Computed values

HSE run on FrKI2 (R-3m, No. 166) finished: cell parameter a = 5.312 angstrom, length of lattice vector c = 26.40 angstrom, crystallographic density Dx = 3.984 g/cm^3, ⟨dNN⟩ = 3.706 angstrom
GGA-PBEsol run on La2Rh3Ni (R-3m, No. 166) finished: cell parameter a = 5.404 angstrom, length of lattice vector c = 12.45 angstrom, crystallographic density Dx = 10.20 g/cm^3, ⟨dNN⟩ = 2.733 angstrom, average distance from Rh to its 12 nearest neighbors = 2.878 angstrom
r²SCAN run on MgCdSSe (P3m1, No. 156), (0001) biaxial strain, ε = -1% finished: cell parameter a = 4.131 angstrom, length of lattice vector c = 6.875 angstrom, crystallographic density Dx = 4.048 g/cm^3, ⟨dNN⟩ = 2.521 angstrom, d_min(Se–first shell) = 2.575 angstrom, longest Se bond length in the first coordination shell = 2.612 angstrom
r²SCAN run on Cd2Hg2ZnSe5 (R3m), -1.2% biaxial strain in the (10-10) plane finished: cell parameter a = 4.310 angstrom, length of lattice vector c = 52.06 angstrom, crystallographic density Dx = 6.545 g/cm^3, ⟨dNN⟩ = 2.588 angstrom, d_min(Hg–first shell) = 2.640 angstrom, longest Hg bond length in the first coordination shell = 2.651 angstrom